According to RPBE at r2SCAN's lattice, a pair made of H in an interstitial position and an O vacancy (H(i)–V(O)) in θ-Al2O3 (space group C2/m) (defect charge +1, O site with coordination number 3, local symmetry Cs) (remark: the H fills the vacancy) has a shortest H–Al bond length at the defect of 1.707 Å.